pristine iridium (111) substrate, Co atom (in C6H5CoO; bonded to 6 C, and to 3 Ir of the surface) of the adsorbed product of the step CoCp(CO)2 → Co(C5H5)(CO)* + CO*, at a coverage of 0.98/nm²
functional: r²SCAN ΔSCF on r²SCAN+rVV10 geometries
remark: its lab check passed, but had no case like this; its calibration, in a metal, may not carry over; the product may have lower forms; less sure for a transition metal in a compound
Co 2p3/2 core-level binding energy (CLBE, Fermi-level reference, aligned to one measured peak): 778.69 eV

Si0.5Ge0.5(100)-(2×1):H (one H per dimer atom), etch step (*Si)2Ge(OH)2 + H2O(g) → (*Si)Ge(OH)3 + *SiH (H2O breaking the Ge-Si back bond; once the site has reacted with 1 H2O), central Ge with r(Ge–O) = 1.79, 1.80 Å and r(Ge–Si) = 2.40, 2.41 Å before reaction, scissile bond 2.41 Å, A_cell = 1.22 nm²
functional: RPBE//r²SCAN+rVV10
remark: not checked against measurements; one random arrangement of the alloy
E_ads of the reactant (negative if bound): -0.20 eV
energy change on forming the product from the separated reactants: 0.41 eV

monoclinic HfO2 (P21/c), C on O's site next to C on O's site, charge -2, on the O site with 4 Hf at 2.14 to 2.25 Å and the O site with 3 Hf at 2.04 to 2.14 Å, atom: C with 1 C at 1.55 Å and 4 Hf at 2.11 to 2.25 Å, part of the defect
functional: r²SCAN ΔSCF
remark: such values missed their lab check
C 1s BE shift referenced to the C_i defect with charge +4: -10.77 eV
initial-state contribution to the C 1s core-level shift relative to interstitial C in charge state +4: -9.39 eV
C 1s XPS shift due to final-state effects (referenced to interstitial carbon in the +4 charge state): -1.38 eV

complex-formation step [Al(HO2)2(H2O)4]⁺ + HO2⁻ → [Al(HO2)3(H2O)3] + H2O in aqueous medium, ligand, in any protonation state: peroxide
functional: ωB97M-V/C-PCM//B3LYP-D4 with no outer waters
remark: the same calculation in ωB97M-V/SMD missed its lab check
log10 of the association constant at 25 °C: 18.5

H-covered Pd(111) at a coverage of 5.1 H atoms/nm², starting from the clean surface, reaction 1/2 H2(g) → H(surface), surface unit cell of 0.79 nm²
functional: RPBE//r²SCAN+rVV10
remark: r2SCAN+rVV10 missed its lab check; its electronic state is in doubt; r2SCAN+rVV10's magnetism here may be an artefact
mean energy of reaction for building up this coverage from zero: -0.37 eV
interval-averaged reaction energy (coverage from 3.8/nm² to the current coverage): -0.39 eV

amorphous Ga-Zn oxide (Ga:Zn = 2:1), O atom (neighbours Ga at 1.84 Å (which has 3 O), Ga at 1.88 Å (4 O), Zn at 1.97 Å (4 O); 2.86 Å from the defect) at an O vacancy holding one H (charge 0; as H on metal; the missing O was bonded to 3 Ga; nearest metals Ga at 1.7 Å, Ga at 1.9 Å, Ga at 2.2 Å, Zn at 3.1 Å and Ga at 3.1 Å)
functional: HSE06 on r²SCAN geometries
remark: a learned potential made the glass; this form is never the stable one in HSE06
s-orbital spin population in the atom's PAW sphere: 0.007 electrons
np↑ − np↓ within the atomic PAW sphere: 0.065 electrons

GeHfRu (P-62m), structure optimized with r2SCAN
functional: r²SCAN + Boltzmann transport with a constant mean free path
remark: this method missed its lab check; a component's sign depends on the scattering that is assumed; so anisotropic that a polycrystal's value can lie far from the mean
initial slope dρ_H/dB of the ordinary Hall resistivity for B ∥ a at 295 K (negative if electron-like): -2.50 ×10⁻¹⁰ m³/C
ordinary weak-field Hall coefficient at 295 K with the field along the c axis (negative for electron-like carriers): -21.6 ×10⁻¹⁰ m³/C
direction-averaged ordinary low-field Hall coefficient RH at 295 K (negative for electrons): -8.88 ×10⁻¹⁰ m³/C

zinc-blende InP (F-43m), interstitial Na
functional: DD-RSH-CAM
remark: a lower state may be missing; this method missed its lab check
highest stable charge state: 1 e
lowest stable charge state: 0.00 e